Within PBEsol, inverse trirutile Cr₂WO₆ (P4₂/mnm, No. 136) (spins ferromagnetic) is found to have a near-Fermi-level density of states (DOS, window half-width ≈ 0.4 eV) of 0.225 states/eV per atom, a DOS spin polarization near E_F of 52.82 % and a largest atomic spin magnetic moment of 2.701 Bohr magnetons. As measured, Cr2WO6 (P42/mnm) has an ordered moment of 2.14 μB (for Cr, 4.2 K).

tetragonal TiVO₄ (I-4m2, No. 119) (started as Imm2) was studied in r²SCAN, where its near-Fermi-level density of states (DOS, window half-width ≈ 0.4 eV) equals 0.409 states/eV per atom, its DOS spin polarization near E_F equals 97.94 % and its largest atomic spin magnetic moment equals 1.020 Bohr magnetons.

Within LAK, monoclinic Pt₅Pd₃Si₈ (Pm, No. 6) (at 1.5 GPa) is found to have a near-Fermi-level density of states (DOS, window half-width ≈ 0.4 eV) of 0.231 states/eV per atom.

Within AM05, monoclinic HfZr₄TiN₆ (Pm, No. 6) is found to have a near-Fermi-level density of states (DOS, window half-width ≈ 0.4 eV) of 0.334 states/eV per atom.

Within PBE, NbO2 (I4/mmm) is found to have a near-Fermi-level density of states (DOS, window half-width ≈ 0.4 eV) of 0.504 states/eV per atom.

Within revTPSS, orthorhombic W₃MoGeSi₇ (Amm2, No. 38) (+3% biaxial strain in the (010) plane) is found to have a near-Fermi-level density of states (DOS, window half-width ≈ 0.4 eV) of 0.180 states/eV per atom.

rock-salt HfN (Fm-3m, No. 225) was studied in PBEsol, where its near-Fermi-level density of states (DOS, window half-width ≈ 0.4 eV) equals 0.289 states/eV per atom, its G_H equals 170.8 GPa, its polycrystalline Young's modulus (Hill) equals 429.2 GPa, its isotropic Poisson ratio (VRH) equals 0.256, its longitudinal sound velocity v_l (polycrystalline) equals 6.076 km s⁻¹ and its transverse sound velocity v_t of the polycrystalline aggregate equals 3.478 km s⁻¹. In the lab, it shows a shear modulus of 202 GPa (cubic), a Young's modulus of 498 GPa (rock salt, orientation average from single-crystal elastic constants) and a Poisson's ratio of 0.25 (cubic).

Within PBE, rhombohedral Ru₂Co₃Si₁₀ (R-3m, No. 166) is found to have a near-Fermi-level density of states (DOS, window half-width ≈ 0.4 eV) of 0.384 states/eV per atom.

Within PBEsol, Zr2TiN3 (P21/m) (-2% biaxial strain in the (010) plane) is found to have a near-Fermi-level density of states (DOS, window half-width ≈ 0.4 eV) of 0.346 states/eV per atom, a strain energy E_s of 15.76 meV atom⁻¹ and an avg. in-plane stress (+ = tension) of -11.55 GPa.

trigonal Zr₂SSe₃ (P-3m1, No. 164) (on the lattice of Mo2SSe3) was studied in PBE+D3(BJ), where its near-Fermi-level density of states (DOS, window half-width ≈ 0.4 eV) equals 0.731 states/eV per atom.

orthorhombic LaYRu₆Si₄ (Pmmm, No. 47) was studied in PBEsol, where its near-Fermi-level density of states (DOS, window half-width ≈ 0.4 eV) equals 0.738 states/eV per atom.

hexagonal Fe₂InSb (P-6m2, No. 187) was studied in PBE, where its near-Fermi-level density of states (DOS, window half-width ≈ 0.4 eV) equals 0.799 states/eV per atom, its DOS spin polarization near E_F equals -26.74 % and its largest atomic spin magnetic moment equals 2.079 Bohr magnetons.

orthorhombic Sn₂Se₃Te (Pmn2₁, No. 31) was studied in PBE+D3(BJ), where its near-Fermi-level density of states (DOS, window half-width ≈ 0.4 eV) equals 0.244 states/eV per atom.

cubic NbTe₂ (Pa-3, No. 205) was studied in optB86b-vdW, where its near-Fermi-level density of states (DOS, window half-width ≈ 0.4 eV) equals 1.317 states/eV per atom.

Within r²SCAN, HfTa4W2C7 (R3m) (+1.5% biaxial strain in the (0001) plane, other dimensions held) is found to have a near-Fermi-level density of states (DOS, window half-width ≈ 0.4 eV) of 0.337 states/eV per atom, a strain energy E_s of 11.34 meV atom⁻¹ and an avg. in-plane stress (+ = tension) of 10.81 GPa.

Within optB86b-vdW, monoclinic V₆CN₅ (P2/m, No. 10) (+2% biaxial strain in the (001) plane, other dimensions held) is found to have a near-Fermi-level density of states (DOS, window half-width ≈ 0.4 eV) of 0.867 states/eV per atom.